DFT results

GaSbSeTe2, isolated sheet by DFT (PBE) → mean NN distance 2.864 Å, thickness between the outermost atoms 6.669 Å, a 4.105 Å, mean distance between the gallium site and the 6 closest atoms 2.826 Å
MgIr2Al (Fm-3m, #225), constrained to the MgIr2Si lattice by DFT (r2SCAN) → mean NN distance 2.590 Å, mean distance between the aluminum site and the 8 closest atoms 2.590 Å
GaAl2P2Sb (Imm2), on the lattice of GaAl2P2As by DFT (PBEsol) → mean NN distance 2.364 Å, mean distance between the antimony site and the 4 closest atoms 2.531 Å
IrAgCu (P3m1, #156), constrained to the CoAgCu lattice by DFT (PBEsol) → mean NN distance 2.557 Å, mean distance between the iridium site and the 12 closest atoms 2.651 Å